DFT results

We ran TM on Au2S2SiTe2Zn in C2 (remark: doubtful: the cell isn't fully relaxed) and found that its formation energy is -0.2 eV per atom.
We ran DD-r2SCANH+SOC on Ag2BaHfS2Se2 in C2 and found that its calculated band gap is 1.9 eV.
We ran r²SCAN on CaO2 in Pa-3 and found that its formation energy is -2.1 eV per atom. When CaO2 (CaC2 type, I4/mmm) is measured, the formation enthalpy is -157.5 kcal/mol (298 K).
We ran BEEF-vdW on Bi2Cs2O5 in P1 (-2.25% [100] uniaxial strain) and found that its volume is 25 Å³ per atom.
When Ga2Te3 in I41md ((001) in-plane biaxial strain of -1.5%) is calculated with PET-MAD-S 1.6 (machine-learned potential), the volume is 34 Å³ per atom.
When AsIn4P3 in R-3m is calculated with r²SCAN, the bulk modulus is 81 GPa.
We ran r²SCAN on At3Ga2 in I41/amd ((110) in-plane biaxial strain of +1.5%) (remark: doubtful) and found that its density of states within about 0.2 eV of the Fermi level is 0.133 states/eV per atom.
We ran HSE06 on Ag2Al2S3Te in C2 and found that its formation energy is -0.8 eV per atom.